First-principles data

Formula, Symmetry, Method, Result
Mo3SeS5, Pna21, HSE06+D3, computed least direct gap 1.20 eV; density 5.71 g/cm³; energy above competing phases 2 meV/atom
rhombohedral SrCoS2O8, "R-3, no. 148", r²SCAN+U, volume 11.8 Å³/atom